Calculated properties

Within PBEsol on HSE06 geometries, F on O's site next to Mg on Si's site in α-quartz SiO2 (P3221) (charge 0, spin 1/2, about C1 symmetry, nucleus: O with 2 Si at 1.60 to 1.63 Å, 2.54 Å from the atom with the most spin) (remark: HSE06, which gave the structure, may spread the hole too far) is found to have an isotropic ¹⁷O hyperfine coupling a of -0.35 MHz, an axial ¹⁷O hyperfine coupling b (A∥ = a + 2b) of -9.54 MHz, a quadrupole coupling eQVzz/h of ¹⁷O of -4.85 MHz and a net spin on the atom (in its Voronoi cell) of 0.056 electrons.